First-principles data

When Se substituting for Bi in La3Cu3Bi4 in I-43d (1 in 16) is calculated with r2SCAN (remark: doubtful), the substitution energy is -0.61 eV.